Calculations on O on F's site in L-SbOF [Pnma] with r²SCAN+rVV10 with HSE06 band edges yield a number of unpaired electrons in the +1 charge state of 0.00, a number of unpaired electrons in the 0 charge state of 1 and a number of unpaired electrons in the -1 charge state of 0.00.
Calculations on the indium vacancy in corundum-type indium(III) sulfide with r²SCAN with HSE06 band edges yield a number of unpaired electrons in the +3 charge state of 0.00, a number of unpaired electrons in the +2 charge state of 1, a number of unpaired electrons in the +1 charge state of 0.00, a number of unpaired electrons in the -1 charge state of 0.00 and a number of unpaired electrons in the -3 charge state of 0.00.
With r²SCAN with HSE06 band edges, we obtain for the barium vacancy in orthorhombic BaSr2O3 [Immm, orthorhombic] a number of unpaired electrons in the -1 charge state of 1 and a number of unpaired electrons in the -2 charge state of 0.00.
Calculations on the oxygen vacancy in monoclinic BaHf2O5 [C2/m, monoclinic] (Wyckoff 4i, at 0.3 0 0.62 in direct coordinates) with r²SCAN with HSE06 band edges (remark: further charges may be stable) yield a number of unpaired electrons in the +2 charge state of 0.00, a number of unpaired electrons in the +1 charge state of 1 and a number of unpaired electrons in the 0 charge state of 0.00.
Calculations on the magnesium vacancy in rhombohedral magnesium orthotellurate [R3, rhombohedral] (site 3a: 0 0 0.49) with r²SCAN with HSE06 band edges yield a number of unpaired electrons in the -1 charge state of 1 and a number of unpaired electrons in the -2 charge state of 0.00.
With r²SCAN with HSE06 band edges, we obtain for lithium at the cadmium position in triclinic cadmium pyroborate [P-1, triclinic] (Wyckoff 2i, at 0.23 0.35 0.09 in direct coordinates) (remark: further charges may be stable) a number of unpaired electrons in the 0 charge state of 1 and a number of unpaired electrons in the -1 charge state of 0.00.
With r²SCAN with HSE06 band edges, we obtain for cobalt at the mercury position in orthorhombic HgBeS2 [Pna2_1, orthorhombic] (remark: further charges may be stable) a number of unpaired electrons in the +1 charge state of 4, a number of unpaired electrons in the 0 charge state of 3 and a number of unpaired electrons in the -1 charge state of 2.
With r²SCAN with HSE06 band edges, we obtain for interstitial Al in T2-MgAl2C2 [P-3m1] (remark: further charges may be stable) a number of unpaired electrons in the +3 charge state of 0.00, a number of unpaired electrons in the +2 charge state of 1 and a number of unpaired electrons in the +1 charge state of 0.00.
Calculations on potassium at the barium position in orthorhombic ordered Ba0.75Sr0.25O [Cmmm, orthorhombic] (site 2a: 0 0 0) with r²SCAN with HSE06 band edges (remark: further charges may be stable) yield a number of unpaired electrons in the 0 charge state of 1 and a number of unpaired electrons in the -1 charge state of 0.00.
With r²SCAN with HSE06 band edges, we obtain for nitrogen at the sulfur position in orthorhombic BaAl4S7 [Pmn2_1, orthorhombic] (site 4b, x/a = 0.25, y/b = 0.17, z/c = 0.03) (remark: further charges may be stable) a number of unpaired electrons in the 0 charge state of 1 and a number of unpaired electrons in the -1 charge state of 0.00.
With r²SCAN with HSE06 band edges, we obtain for the lithium vacancy in α-pentalithium aluminate (crystallographic site 8c, frac. coords. [0.14, 0.1, 0.39]) (remark: further charges may be stable) a number of unpaired electrons in the 0 charge state of 1 and a number of unpaired electrons in the -1 charge state of 0.00.
With r²SCAN with HSE06 band edges, we obtain for the fluorine self-interstitial in orthorhombic La(CN2)F [Cmcm, orthorhombic] a number of unpaired electrons in the 0 charge state of 1 and a number of unpaired electrons in the -1 charge state of 0.00.
With r²SCAN with HSE06 band edges, we obtain for tantalum at an interstitial site in rhombohedral BTO (remark: further charges may be stable) a number of unpaired electrons in the +5 charge state of 0.00 and a number of unpaired electrons in the +4 charge state of 1.
With r²SCAN+rVV10 with HSE06 band edges, we obtain for the phosphorus vacancy in monoclinic Rb6InP3S14 [C2/c, monoclinic] (Wyck. 4e, frac. coords [0, 0.94, 0.25]) (remark: further charges may be stable) a number of unpaired electrons in the +1 charge state of 0.00, a number of unpaired electrons in the 0 charge state of 1 and a number of unpaired electrons in the -1 charge state of 0.00.
Calculations on the sodium vacancy in rhombohedral Na4CdU3N8 [R-3m, rhombohedral] (Wyck. 9e, frac. coords [0.5, 0, 0]) with r²SCAN with HSE06 band edges yield a number of unpaired electrons in the +3 charge state of 0.00, a number of unpaired electrons in the +2 charge state of 1, a number of unpaired electrons in the +1 charge state of 0.00 and a number of unpaired electrons in the -1 charge state of 0.00.
Calculations on a selenium-on-cadmium antisite in rhombohedral ordered Cd0.2Zn0.8Se [R3m, rhombohedral] with r²SCAN with HSE06 band edges yield a number of unpaired electrons in the +2 charge state of 0.00, a number of unpaired electrons in the +1 charge state of 1, a number of unpaired electrons in the 0 charge state of 0.00 and a number of unpaired electrons in the -2 charge state of 0.00.
With r²SCAN with HSE06 band edges, we obtain for fluorine at the oxygen position in trigonal InGeO3 [P-31m, trigonal] (remark: further charges may be stable) a number of unpaired electrons in the +1 charge state of 0.00 and a number of unpaired electrons in the 0 charge state of 1.
With r²SCAN with HSE06 band edges, we obtain for Li on Sr's site in BaSrMgSi2O7 [P21] (remark: further charges may be stable) a number of unpaired electrons in the 0 charge state of 1 and a number of unpaired electrons in the -1 charge state of 0.00.
Calculations on vanadium at the tin position in tetragonal MgIn2SnAs4 [I-42m, tetragonal] with r²SCAN+rVV10 with HSE06 band edges yield a number of unpaired electrons in the +1 charge state of 0.00, a number of unpaired electrons in the 0 charge state of 1 and a number of unpaired electrons in the -1 charge state of 2.
With r²SCAN+rVV10 with HSE06 band edges, we obtain for the silicon vacancy in orthorhombic silicon diarsenide (4h site at (0.19, 0.76, 0.5)) (remark: further charges may be stable) a number of unpaired electrons in the 0 charge state of 0.00, a number of unpaired electrons in the -1 charge state of 1 and a number of unpaired electrons in the -2 charge state of 0.00.
With r²SCAN+rVV10 with HSE06 band edges, we obtain for Mg on Li's site in Li2In2SiSe6 [Cc] (site 4a at 0.21 0.3 0.67) (remark: further charges may be stable) a number of unpaired electrons in the +1 charge state of 0.00 and a number of unpaired electrons in the 0 charge state of 1.
Calculations on Co on Zr's site in Ba7Zr(BO3)6 [R-3] with r²SCAN with HSE06 band edges yield a number of unpaired electrons in the 0 charge state of 1, a number of unpaired electrons in the -2 charge state of 3 and a number of unpaired electrons in the -3 charge state of 4.
Calculations on the carbon vacancy in hexagonal Al5C3N [P6_3mc, hexagonal] (on the 2b lattice site, (x, y, z) = (1/3, 2/3, 0.98)) with r²SCAN with HSE06 band edges (remark: further charges may be stable) yield a number of unpaired electrons in the +2 charge state of 0.00, a number of unpaired electrons in the +1 charge state of 1 and a number of unpaired electrons in the 0 charge state of 0.00.
Calculations on nitrogen at the oxygen position in sillenite-type Bi12TiO20 (crystallographic site 8c, frac. coords. [0.19, 0.19, 0.19]) with r²SCAN with HSE06 band edges yield a number of unpaired electrons in the +2 charge state of 1, a number of unpaired electrons in the +1 charge state of 0.00 and a number of unpaired electrons in the -1 charge state of 0.00.
Calculations on a gallium-on-phosphorus antisite in monoclinic Ca3Ga2P4 [C2/c, monoclinic] (8f site at (0.11, 0.33, 0.48)) with r²SCAN with HSE06 band edges yield a number of unpaired electrons in the +2 charge state of 0.00, a number of unpaired electrons in the +1 charge state of 1, a number of unpaired electrons in the 0 charge state of 0.00, a number of unpaired electrons in the -1 charge state of 1 and a number of unpaired electrons in the -2 charge state of 0.00.
Calculations on a gallium-on-silver antisite in monoclinic ordered AgGaSe0.5S1.5 [C2, monoclinic] with r²SCAN with HSE06 band edges yield a number of unpaired electrons in the +2 charge state of 0.00, a number of unpaired electrons in the +1 charge state of 1 and a number of unpaired electrons in the 0 charge state of 0.00.
Calculations on Mn on Cu's site in BaCuSF [P4/nmm] with r²SCAN with HSE06 band edges yield a number of unpaired electrons in the +1 charge state of 5, a number of unpaired electrons in the 0 charge state of 4 and a number of unpaired electrons in the -1 charge state of 3.
With r²SCAN+rVV10 with HSE06 band edges, we obtain for cerium at the thallium position in cubic Tl3VSe4 [I-43m, cubic] a number of unpaired electrons in the +3 charge state of 0.00, a number of unpaired electrons in the +2 charge state of 1, a number of unpaired electrons in the +1 charge state of 2, a number of unpaired electrons in the 0 charge state of 3 and a number of unpaired electrons in the -1 charge state of 4.
With r²SCAN with HSE06 band edges, we obtain for nitrogen at the oxygen position in monoclinic MgGa4O7 [C2/c, monoclinic] (8f site at (0.2, 0.44, 0.06)) (remark: further charges may be stable) a number of unpaired electrons in the 0 charge state of 1 and a number of unpaired electrons in the -1 charge state of 0.00.
Calculations on fluorine at the oxygen position in monoclinic holmium tantalate [C2/c, monoclinic] (8f site at (0.16, 0.29, 0.66)) with r²SCAN with HSE06 band edges yield a number of unpaired electrons in the +1 charge state of 0.00, a number of unpaired electrons in the 0 charge state of 1 and a number of unpaired electrons in the -1 charge state of 0.00.
With r²SCAN+rVV10 with HSE06 band edges, we obtain for iron at the cadmium position in tetragonal ordered CdSe0.5S0.5 [P-4m2, tetragonal] a number of unpaired electrons in the +1 charge state of 5 and a number of unpaired electrons in the 0 charge state of 4.
With r²SCAN+rVV10 with HSE06 band edges, we obtain for magnesium at the indium position in hexagonal indium formate [P6_3, hexagonal] (remark: further charges may be stable) a number of unpaired electrons in the 0 charge state of 1 and a number of unpaired electrons in the -1 charge state of 0.00.